bare W(110) surface, reaction MoF6 → MoF5* + F* at a full inhibitor layer of pyridine (bound by pyridine → C5H4N* + ½ H2; 4.7 per nm²), less one molecule per cell,, surface cell area 1.48 nm²
functional: r2SCAN+rVV10
remark: not checked against measurements; from a constrained structure, not a true saddle; the inhibitors move aside, over an unknown barrier; the top may be a constrained point on the way into the layer
ETS relative to the separated reactants: -2.36 eV
change in transition-state energy due to the inhibitor (inhibited − uninhibited, most favorable site on each): 0.88 eV

CuAl (space group C2/m), Cu vacancy, site of multiplicity 2 and symmetry 2/m, cell with β = 125°
functional: r2SCAN + dilute-defect thermodynamics
remark: this method missed its lab check on diffusion in compounds
Arrhenius formation energy at 300 °C at exact stoichiometry: 0.75 eV
effective formation energy at 300 °C with 0.2 at.% excess Al: 0.48 eV
effective formation energy at 300 °C with 0.2 at.% excess Cu: 0.96 eV

initially bare bixbyite In2O3(111), after replacing 0.6 O per nm² by 2 F each, 1.78 nm² cell
functional: r2SCAN+rVV10
slab VBM vs. vacuum: -6.63 eV
slab EC relative to the vacuum level: -5.22 eV

Pt in place of one Si atom 2.5 Å below the Ni/Si-terminated NiSi(111) surface, axes b < a < c
functional: rev-vdW-DF2
remark: this method missed its lab check on pure metals
substitutional energy of Pt at the Si site (μ_Pt and μ_Si from the pure solids): 1.10 eV
segregation energy relative to the equivalent site 4.9 Å below the surface (negative if this site is favored): -0.30 eV

amorphous Si3N4 surface with 4.3 NH2 nm⁻² and 4.3 NH nm⁻², (1,3-cyclohexadiene)(p-cymene)ruthenium adsorbed on a full inhibitor layer of acetic acid (bound by AcOH + NH2* → C2H3O2* + NH3; 4.3 per nm²), less one molecule per cell,, surface cell area 1.16 nm²
functional: HSE06-D3(BJ)//r2SCAN+rVV10
remark: not checked against measurements; one patch of a glass that a learned potential made; the slab has a lower form
molecular adsorption energy (negative if bound): -1.04 eV

gaseous Te(iPr), name: isopropyltellurium
functional: ωB97M-V//ωB97X-D3(BJ)
contribution of tellurium 5p atomic orbitals to the molecular orbital holding the excess electron in the relaxed anion: 96 %
rms radius of the added electron's orbital at the anion equilibrium geometry: 1.8 angstrom

In–In pair (neutral atoms, isolated), different orbitals for different spins, lowest state found
functional: scalar-relativistic r2SCAN
net unpaired electron count at an internuclear distance of 0.35 Å: 2
net unpaired electron count at an internuclear distance of 0.4 Å: 2
net unpaired electron count at an internuclear distance of 0.45 Å: 2
net unpaired electron count at an internuclear distance of 0.6 Å: 0.00
net unpaired electron count at an internuclear distance of 0.7 Å: 0.00
net unpaired electron count at an internuclear distance of 0.8 Å: 0.00

the gas-phase abstraction TiF4 + SiCl3 → TiF3 + SiCl3F
functional: CCSD(T)//ωB97X-D3(BJ)
remark: the same calculation in ωB97M-V missed its lab check on transition metals' reaction enthalpies
reaction enthalpy ΔHr (298 K): -103.2 kJ mol⁻¹